Calculated properties

DFT (PBE) predicts that a (010)-oriented orthorhombic CoIrSi2 surface (Pmc21) (slab thickness = 12.4 Å) has a surface energy of 2.68 J/m². PET-OMat-S (machine-learned potential) gives a (010)-oriented monoclinic HfN3Ti2 surface (C2/c) (slab thickness = 4.6 Å) a surface energy of 2.63 J/m². r2SCAN meta-GGA gives the (010) surface of PtPdMg2 (C2/m) (9.0 Å film) (remark: doubtful: it includes the strain energy of another functional's geometry) a surface energy of 1.14 J/m². DFT (PBEsol) gives a (010)-oriented orthorhombic O4TiV surface (Cmmm) (slab thickness = 9.9 Å) (remark: doubtful: it includes the strain energy of another functional's geometry) a surface energy of 0.63 J/m². r2SCAN meta-GGA predicts that a (110)-oriented orthorhombic CoMnPd2 surface (Pmmm) (slab thickness = 6.7 Å) (remark: doubtful: it includes the strain energy of another functional's geometry) has a surface energy of 1.50 J/m². MACE-MPA-0 (machine-learned potential) gives the (10-10) surface of fully lithiated graphite (C6Li) (slab thickness = 14.9 Å) a surface energy of 3.65 J/m². PBE+D3(BJ) gives the (0001) surface of akimotoite (MgSiO3) (R-3) (18.3 Å film) (remark: doubtful: it includes the strain energy of another functional's geometry) a surface energy of 1.50 J/m². DFT (PBEsol) gives a (110)-oriented Heusler AgAuZn2 surface (slab thickness = 6.6 Å) a surface energy of 0.99 J/m². Experimentally, Cu (Fm-3m) has a mean surface energy of 1.72 J/m² (solid at melting point). SevenNet-0 (machine-learned potential) gives the (001) surface of cubic copper (Cu) (Fm-3m) (slab thickness = 10.9 Å) a surface energy of 1.48 J/m². r2SCAN meta-GGA predicts that a (010)-oriented orthorhombic CuLiNbZr surface (Pmm2) (slab thickness = 15.2 Å) (remark: doubtful: it includes the strain energy of another functional's geometry) has a surface energy of 1.43 J/m². rev-vdW-DF2 gives a (110)-oriented orthorhombic ordered Zr0.5Ti0.5GeSi surface (F222) (slab thickness = 4.4 Å) (remark: doubtful: it includes the strain energy of another functional's geometry) a surface energy of 1.35 J/m². r2SCAN meta-GGA gives a (001)-oriented B1 scandium mononitride surface (slab thickness = 6.7 Å) (remark: doubtful: it includes the strain energy of another functional's geometry) a surface energy of 1.35 J/m². DFT (PBEsol) gives a (001)-oriented orthorhombic B4Co2Mo surface (Immm) (slab thickness = 6.2 Å) a surface energy of 2.72 J/m². r2SCAN meta-GGA predicts that the (001) surface of MnP-type PtGe (Pnma) (12.1 Å film) has a surface energy of 1.24 J/m². r2SCAN+D4 predicts that a (010)-oriented orthorhombic AlAs3Ga2 surface (Imm2) (slab thickness = 12.1 Å) (remark: doubtful: it includes the strain energy of another functional's geometry) has a surface energy of 0.82 J/m². DFT (PBE) gives a (100)-oriented orthorhombic CaCdF4 surface (Pmmn) (slab thickness = 7.8 Å) a surface energy of 0.53 J/m². DFT (PBE) predicts that the (101) surface of AgAu (P4/mmm) (14.1 Å film) (remark: doubtful: it includes the strain energy of another functional's geometry) has a surface energy of 0.74 J/m². Tersoff (force field) predicts that a (010)-oriented monoclinic CSi2 surface (C2/m) (slab thickness = 9.7 Å) has a surface energy of 1.53 J/m². DFT (PBE) predicts that a (100)-oriented tetragonal NbO4Ti surface (I-4m2) (slab thickness = 5.9 Å) has a surface energy of 0.65 J/m². PBE+rVV10L gives the (11-20) surface of BAlAsSb (R3m) (3.9 Å film) (remark: doubtful: it includes the strain energy of another functional's geometry) a surface energy of 0.72 J/m². r2SCAN meta-GGA gives a (010)-oriented monoclinic Ga3Pd7 surface (C2/m) (slab thickness = 8.2 Å) (remark: doubtful: it includes the strain energy of another functional's geometry) a surface energy of 1.57 J/m². DFT (PBEsol) gives a (110)-oriented half-Heusler NiSiTi surface (slab thickness = 9.9 Å) (remark: doubtful: it includes the strain energy of another functional's geometry) a surface energy of 2.58 J/m². BLYP predicts that a (10-10)-oriented trigonal Cu5Zn surface (P-3m1) (slab thickness = 6.6 Å) (remark: doubtful: it includes the strain energy of another functional's geometry) has a surface energy of 1.08 J/m². MS2 predicts that a (110)-oriented B1 caesium chloride surface (slab thickness = 7.3 Å) (remark: doubtful: it includes the strain energy of another functional's geometry) has a surface energy of 0.21 J/m². In the lab, Pd (fcc, Fm-3m) shows a mean surface energy of 2.1 J/m². DFT (PBEsol) gives a (111)-oriented face-centered cubic palladium surface (slab thickness = 4.5 Å) a surface energy of 1.73 J/m². In experiments on ZrO2 (monoclinic, P21/c), the mean surface energy is 1.9 J/m² (surface enthalpy, derived from calorimetric data). DFT (PBEsol) predicts that the (100) surface of rutile-type ZrO2 (P42/mnm) (9.7 Å film) has a surface energy of 1.22 J/m². SCAN gives a (11-20)-oriented hexagonal GaGeLi surface (P63mc) (slab thickness = 6.3 Å) (remark: doubtful: it includes the strain energy of another functional's geometry) a surface energy of 0.78 J/m². r2SCAN+D3(BJ) predicts that a (11-20)-oriented trigonal Al2As2GaP surface (P3m1) (slab thickness = 4.0 Å) (remark: doubtful: it includes the strain energy of another functional's geometry) has a surface energy of 0.81 J/m². SevenNet-0 (machine-learned potential) predicts that a (001)-oriented rutile vanadium(IV) oxide surface (P42/mnm) (slab thickness = 5.7 Å) has a surface energy of 0.97 J/m². MACE-MPA-0 (machine-learned potential) predicts that the (100) surface of orthorhombic antimony tritelluride (Sb2Te3) (Immm) (slab thickness = 8.6 Å) has a surface energy of 0.15 J/m². DFT (PBEsol) predicts that a (010)-oriented orthorhombic Al4NiTi surface (Amm2) (slab thickness = 5.9 Å) has a surface energy of 1.70 J/m². r2SCAN meta-GGA gives the (010) surface of hexagonal lead(II) telluride (PbTe) (P63/mmc) (slab thickness = 11.6 Å) a surface energy of 0.31 J/m².